Computed values

Crystal; Symmetry; System; Method; Remark; Result
Mo1 O7 Te1 Zn2; P21; Al at the Zn position (AlZn), site 2a at 0.02 0 0.26; r²SCAN with HSE06 band edges; -; full width at half maximum of the emission band at 300 K for hole capture at charge 0 0.70 eV
Ge3 V5; I4/mcm; Ge–V antisite pair, charge: 0; r2SCAN; -; ΔE for site exchange of a nearby atom pair 2.88 eV
TlCu4Se3; P4/mmm; (100) surface, ending in half a plane of Cu2Se2 over TlCu2Se; r2SCAN; -; specific surface energy 0.34 J/m2
CsCl-type LaAg(1 1 1) surface; -; outermost layer half a plane of Ag, subsurface La; r2SCAN; -; specific surface energy 0.92 J/m2
Ba2 In5 P5(0 0 1) surface; Pnma; outermost layer Ba2InP, subsurface InP, In and P, from the bulk band edges; HSE06; -; electron affinity χ 2.25 eV
Mn1 O6 Sb1 V1; Pbcn; -; r²SCAN+U; -; ΔE_f -2.07 eV atom⁻¹
BN (boron nitride); F-43m; Be at the B position next to Be at the B position (BeB–BeB); HSE06; shallow levels aren't counted; minimum stable charge -2 e
Th2AlH4; I4/mcm; (101) surface, ending in half a plane of H over H and, on the other side, ending in half a plane of H over Th; r2SCAN; -; "average surface energy 1.17 J/m2; average tensile surface stress (τ_11 + τ_22)/2 0.6 N/m"
HfZr2IrAu2Al3; Amm2; (011) surface, ending in Al over ZrIrAl, Al, Au and Hf; r2SCAN; -; E_vac − E_F 4.12 eV
ZnTa2O6; Pbcn; Ta vacancy, site 4c at 0 0.78 0.25; r²SCAN with HSE06 band edges; -; "(+3/+2) triple donor level above the valence band 1.03 eV; (+3/+2) triple donor level below the conduction band 3.62 eV; (0/−1) acceptor level above the valence band 1.62 eV; (0/−1) acceptor level below the conduction band 3.03 eV; (−1/−5) transition level above the valence band 1.66 eV; (−1/−5) transition level below the conduction band 2.99 eV"
Ca1 O8 V3(0 0 1) surface; C2/m; outermost layer half a plane of Ca, subsurface O, from the bulk band edges; HSE06; -; IP 6.23 eV
Ba(NO3)Cl; Pnma; Y on Ba's site; r²SCAN with HSE06 band edges; further charges may be stable; "(+1/−1) transition level above the valence band 3.61 eV; (+1/−1) transition level below the conduction band 1.29 eV"
Br3 Cs1 Cu2(1 3 1) surface; Cmcm; outermost layer Cu, subsurface Br; r²SCAN+rVV10; -; Δz of surface Cu (positive away from the slab center) -0.29 Å
YRhO3; Pnma; (001) surface, ending in 2 O over O; r2SCAN; -; Δz of surface O (positive away from the slab center) -0.14 Å
C1 Ho2 N6 Si4; P21/c; N-on-Si antisite (NSi), site 4e at 0.5 0.52 0.25, in the growth that favours it most; r²SCAN with HSE06 band edges; further charges may be stable; formation energy for E_F in the middle of the band gap 8.53 eV
quartz-type germanium(IV) oxide; -; Y at the Ge position next to Al at the Ge position (YGe–AlGe); HSE06; "Al_Ge–Y_Ge can rearrange into a lower defect; the host may rearrange around Al_Ge–Y_Ge(+2); Y_Ge can rearrange into a lower defect; the host may rearrange around Y_Ge(+2); a lower state of Y_Ge(+2) may be missing"; pair binding energy (Fermi level at the host's own trapped hole's level, isolated defects minus complex) 0.12 eV
Bi2 Pd4 Sb2 Zr3(1 0 1) surface; I-42m; outermost layer Bi, subsurface Pd, from the bulk band edges; r2SCAN; -; electron affinity χ 4.02 eV
Al7 B1 N8; Cm; Be at the B position (BeB); r²SCAN with HSE06 band edges; further charges may be stable; emission linewidth at 300 K for electron capture by the 0 charge state 0.68 eV
delafossite CuScO2; R-3m; (01-12) surface, ending in O over CuSc; r2SCAN; -; isotropic surface stress f (tensile positive) 0.5 N/m
Al7 N8 Sc1; Cm; Mg at the Sc position (MgSc); DD-RSH-CAM; further charges may be stable; "(0/−1) acceptor level above the valence band 1.52 eV; (0/−1) acceptor level below the conduction band 4.54 eV"
O11 Sr4 Ti4(1 1 1) surface; Amm2; outermost layer half a plane of Ti, subsurface Sr2O5, 2 Ti and Sr2O5; r2SCAN; -; E_vac − E_F 2.55 eV
Mg1 Ni1 O2(1 0 1) surface; I41/amd; outermost layer NiO, subsurface MgO; r²SCAN+U; -; "Δz of surface O (positive away from the slab center) -0.03 Å; Δz of surface Ni (positive away from the slab center) -0.08 Å"
CsHSO4 (caesium hydrogen sulphate); P21/c; (1 0 0) slab, outermost layer O, subsurface H, from the bulk band edges; r2SCAN; -; electron affinity χ 1.11 eV
CrNb4S8; P63/mmc; (10-10) surface, ending in half a plane of Nb over 2 S, 2 S, CrNb2, 2 S, 2 S, 2 Nb and 2 S; r2SCAN; -; isotropic surface stress f (tensile positive) 0.7 N/m